Calculated properties

Formula	Symmetry	System	Theory	Remark	Result
cubic indium aluminum phosphide (InAl3P4)	P-43m	substitutional Mn impurity at the In site, an ordered alloy	HSE06	this method missed its lab check on levels	zero phonon line (electron capture at charge 0) 1.94 eV; relaxation energy (electron capture at charge 0) 0.25 eV; mean phonon energy (electron capture at charge 0) 37 meV; lower bound on the Huang Rhys factor (electron capture at charge 0) 6.7; classical barrier to nonradiative capture (electron capture at charge 0) 2.81 eV; emission peak if radiative (electron capture at charge 0) 1.68 eV
reaction Al(CH3)2(Cp)* → Al(CH3)2* + (Cp)* on Al/Ir-terminated IrAl(110)	-	-	harmonic transition-state theory on RPBE//rev-vdW-DF2	an adsorbate's ring lies on the surface, and has nearly left its metal	log10 of the forward rate constant in s⁻¹ (200 °C) 8.7; log10 of the forward rate constant in s⁻¹ (300 °C) 9.5; log10 of the forward rate constant in s⁻¹ (400 °C) 10.2
SiO2(101) (α-cristobalite, 4.9 single silanols/nm²)	-	band of the bend of CH bonded to two C and Ru (the 2nd highest in wavenumber of 6 such; one mode per cell) at the reacting site before the step O-Ru(C5H5)(CO)2* + H2O → O-Ru(OH)(CO)2* + CpH (earlier: RuCpEt(CO)2 binds at O-H and loses Et as C2H6), 1.6 nm² cell	PBEsol	not checked against measurements	infrared intensity (per cell, field normal to the surface) 0.0 km/mol
cubic intermetallic RuTi	Pm-3m	substitutional Fe impurity at the Ru site, rich limits set by the pure elements or spontaneous vacancies, ignoring other compounds	RPBE on r2SCAN geometries	not checked against measurements	solution energy (Ru-rich, Fe from bulk Fe) 0.82 eV; solution energy (Ti-rich, Fe from bulk Fe) -0.67 eV
gaseous SnOBr2	-	name: dibromooxotin	binary-encounter-Bethe (BEB) theory on G0W0 levels//ωB97X-D3(BJ)	not checked against measurements	electron energy at the peak of the ionization cross section 66 eV
amorphous indium-gallium oxide (1:5 In:Ga)	-	O atom (neighbours Ga at 1.90 Å (which has 4 O), Ga at 1.91 Å (4 O), In at 2.12 Å (5 O); 2.14 Å from the defect) at an O vacancy holding one H (charge +1; as H on metal; the missing O was bonded to 1 In and 2 Ga; nearest metals Ga at 1.7 Å, Ga at 1.8 Å, In at 2.6 Å, Ga at 3.3 Å and In at 3.7 Å)	HSE06 on r2SCAN geometries	such values missed their lab check; a learned potential made the glass	quadrupole coupling C_Q of ¹⁷O 7.02 MHz; field-gradient asymmetry η 0.29
hydroxylated monoclinic HfO2(-111) surface (terminal OH 2.3 nm⁻², bridging OH 2.3 nm⁻²) after adding HF at 0.8 nm⁻²	-	recoil ejection of F from the surface, kick along the outward normal to the F atom, which has 1 F-Hf bond to the surface and lies 0.16 Å below the highest atom, 1.31 nm² cell at 0 K	r2SCAN molecular dynamics	not checked against measurements	outward kinetic energy left to the F once it has escaped (estimated after a recoil of 8.505 eV) 0.64 eV; outward kinetic energy left to the F once it has escaped (estimated after a recoil of 10.39 eV) 2.45 eV
Cd-substituted wurtzite ZnO (8.33% cation-site substitution)	-	(0001) film at +1% biaxial strain, one quasi-random Zn44Cd4O48 cell	r2SCAN+rVV10	not checked against measurements	longitudinal sound speed along c at open circuit 6.06 km/s
tetragonal ruthenium oxide (RuO2)	P42/mnm	V_Ru–F complex	RPBE on rescaled r2SCAN geometries	not checked against measurements; run without spin, though r2SCAN would give the crystal moments	log10 of the vacancies per host atom needed to trap half of the F (100 °C) -26.6; log10 of the vacancies per host atom needed to trap half of the F (400 °C) -14.6; log10 of the vacancies per host atom needed to trap half of the F (800 °C) -9.1
Ir atom dissolved interstitially in amorphous ZrSiO4	-	mean over cells' lowest sites	HSE06 on r2SCAN geometries	not checked against measurements; a learned potential made the glass	transition level above valence band (+3/+2) 2.11 eV; transition level above valence band (+2/+1) 2.42 eV; transition level above valence band (+1/0) 3.84 eV; transition level above valence band (0/-1) 3.86 eV
amorphous ZrSiO4	-	reaction Si-O + NH3 → Si-NH2 + H-O of one molecule with one Si-O bond, lowest found in a search over such bonds	PBE0-D3(BJ) on r2SCAN+rVV10 geometries	barely checked against measurements; a learned potential made the glass; probably about 0.2 eV too low, to judge by coupled cluster on molecules; the search is unsure in glasses with a metal; a higher saddle may lie on the way	transition-state energy (relative to the free gas and the empty glass) 0.01 eV
w-Al0.75Sc0.25N with 2.08% P on the anion sublattice	-	stress-free, one quasi-random Al36Sc12PN47 cell, uniform polarization reversal through the layered hexagonal structure	PBEsol	the same calculation in r2SCAN+rVV10 missed its lab check; real films switch at far lower fields	intrinsic coercive field from the path's steepest slope (forward) 15.2 MV/cm; intrinsic coercive field from the path's steepest slope (backward) 14.7 MV/cm
amorphous Ga-Zn oxide (Ga:Zn = 2:1)	-	O atom (neighbours Ga at 1.90 Å (which has 4 O), Ga at 1.91 Å (4 O), Ga at 1.93 Å (4 O); 2.78 Å from the defect) at an O vacancy (charge 0; the missing O was bonded to 2 Ga and 1 Zn; nearest metals Ga at 1.7 Å, Zn at 1.7 Å, Ga at 2.4 Å, Ga at 3.2 Å and Ga at 3.5 Å), 1 eV broadening, energy scale calibrated to ZnO's measured peak	r2SCAN with a full core hole	such values missed their lab check; a learned potential made the glass	onset of the O K-edge absorption (where the cross-section reaches 0.25 Mb) 532.86 eV; centroid of the O K-edge absorption (over 528 to 548 eV) 538.41 eV; peak energy of the O K-edge absorption (the only peak) 534.3 eV
amorphous In2O3	-	O atom (of those within 4 Å) whose 1s level changes most at an O vacancy (charge 0)	r2SCAN with half a core hole	such values missed their lab check; a learned potential made the glass; most sites may ionize in a larger cell; some sites aren't minima in HSE06; some sites include a lasting rearrangement of the glass	shift of the centroid of the O K-edge absorption (relative to the same atom without the defect, mean over 21 sites) -0.17 eV; shift of the centroid of the O K-edge absorption (relative to the same atom without the defect, lowest of 21 sites) -0.63 eV; shift of the centroid of the O K-edge absorption (relative to the same atom without the defect, highest of 21 sites) 0.46 eV; scatter (1σ) of the shift of the centroid of the O K-edge absorption (over 21 sites) 0.25 eV; shift of the centroid of the O K-edge absorption (relative to the same atom without the defect, mean over the 8 sites where it's bonded to 3 In) -0.16 eV; shift of the centroid of the O K-edge absorption (relative to the same atom without the defect, mean over the 13 sites where it's bonded to 4 In) -0.17 eV
ZB GaAs	-	substitutional Sn impurity at the Ga site complexed with a substitutional O impurity at the As site, charge +1, spin 1/2, about C3v symmetry, nucleus: As with 3 Ga at 2.46 to 2.47 Å and 1 Sn at 2.61 Å, 2.61 Å from the atom with the most spin, mean of 3 alike	HSE06	this charge is never the stable one; the isotropic part lacks core polarization; in a test radical the isotropic part was over 25% off the all-electron value	principal ⁷⁵As hyperfine value (smallest in size) -13.8 MHz; principal ⁷⁵As hyperfine value (middle in size) -19.1 MHz; principal ⁷⁵As hyperfine value (largest in size) 76.3 MHz
hexagonal La2O3	-	H interstitial complexed with the H interstitial, charge 0	r²SCAN	such values missed their lab check	initial-state O 1s binding-energy shift from the perfect crystal (mean over 4 atoms 2.5 Å from the defect's centre, the lower in value of 2 sorts there) -0.06 eV; initial-state O 1s binding-energy shift from the perfect crystal (mean over 2 atoms 2.5 Å from the defect's centre, the higher in value of 2 sorts there) 0.01 eV; initial-state O 1s binding-energy shift from the perfect crystal (mean over 2 atoms 3.1 Å from the defect's centre) 0.01 eV
metal-ferroelectric-metal stack of (001)-oriented P4mm BaTiO3 and Pt(001) electrodes at zero bias	-	17 cation planes thick, ending in BaO, at -3% biaxial strain, fcc Pt strained to fit the film, abrupt single-domain model	PBEsol with a finer k-mesh on r2SCAN+rVV10 geometries	the same calculation in r2SCAN+rVV10 missed its lab check; includes any change in the interface's bonding	change in the electron barrier on polarization switching (pointing away from the electrode minus toward it) -0.33 eV
single Co adatom at a close-packed step of Ir(100)	-	-	RPBE	-	energy at the step's foot relative to the terrace -0.199 eV
amorphous gallium-zinc oxide (1:5 Ga:Zn)	-	Zn atom (neighbours O at 1.88, 1.99 and 2.01 Å; nearest metal Ga at 2.70 Å; 1.94 Å from the defect) at an O vacancy with one H 3.4 Å away (charge 0; as H on metal; the missing O was bonded to 1 Ga and 3 Zn; the metals nearest to the vacant site are Ga at 1.6 Å, Zn at 1.9 Å, Zn at 2.4 Å, Zn at 2.5 Å and Zn at 3.3 Å)	r²SCAN	a learned potential made the glass; the structure isn't a minimum in HSE06; this form is never the stable one in HSE06	net s spin on the atom (in its PAW sphere) 0.030 electrons; net p spin on the atom (in its PAW sphere) 0.046 electrons; net d spin on the atom (in its PAW sphere) 0.017 electrons
4H-SiC	P63mc	substitutional Mg impurity at the Si site complexed with a substitutional B impurity at the Si site, 4H polytype, charge +1, spin 1, on the quasi-cubic site of Si and the quasi-cubic site of Si, about C1 symmetry, nucleus: Si with 4 C at 1.87 to 1.90 Å, 1.87 Å from the atom with the most spin	DD-PBE0 on HSE06 geometries	the isotropic part lacks core polarization	isotropic ²⁹Si hyperfine coupling a 9.96 MHz; axial ²⁹Si hyperfine coupling b (A∥ = a + 2b) -0.69 MHz
the reaction RuCl4* + AlCl3* → AlCl4* + RuCl3* on Al/Ru-terminated RuAl(110)	-	-	harmonic transition-state theory on RPBE//rev-vdW-DF2	close to its periodic image, so may depend on the cell's size; only an estimate, as no saddle converged; further bonds break past the saddle	log10 of the forward rate constant in s⁻¹ (200 °C, per site at unit coverages) 1.8; log10 of the forward rate constant in s⁻¹ (300 °C, per site at unit coverages) 3.8; log10 of the forward rate constant in s⁻¹ (400 °C, per site at unit coverages) 5.2; log10 of the backward rate constant in s⁻¹ (300 °C, per site at unit coverages) 10.5
Al substituted for one Ta atom 3.7 Å beneath the N-terminated (10-11) surface of ε-TaN	-	-	r2SCAN+rVV10 on rescaled rev-vdW-DF2 geometries	the same calculation in rev-vdW-DF2 missed its lab check on pure metals	substitution energy (Al taken from solid Al, Ta returned to solid Ta) 1.94 eV
gas-phase reaction Hf(MeCp)2(CH3)2 + Si(OH)(CH3)(OSiH3)2 → Hf(OSi(CH3)(OSiH3)2)(MeCp)2(CH3) + CH4	-	second reactant: a molecular model of a silanol beside a methyl; surface modeled: a low-k organosilicate	transition-state theory with Eckart tunneling on r2SCAN-D4//ωB97X-D3(BJ)	not checked against measurements; overstated, as the saddle lies below the reactants	log10 of the rate constant in cm³ molecule⁻¹ s⁻¹ (100 °C, high-pressure limit) -18.4; log10 of the rate constant in cm³ molecule⁻¹ s⁻¹ (200 °C, high-pressure limit) -18.5; log10 of the rate constant in cm³ molecule⁻¹ s⁻¹ (300 °C, high-pressure limit) -18.5; log10 of the rate constant in cm³ molecule⁻¹ s⁻¹ (400 °C, high-pressure limit) -18.5
V_O near the orthorhombic Hf0.5Zr0.5O2(100)/amorphous Al2O3 interface	-	0.7 Å into the amorphous Al2O3 from interface 1, at a site bonded to 2 Al + 1 Hf	TASK	one site in one model; the same calculation in HSE06 missed its lab check	transition level above valence band of orthorhombic Hf0.5Zr0.5O2 (+1/0) 4.41 eV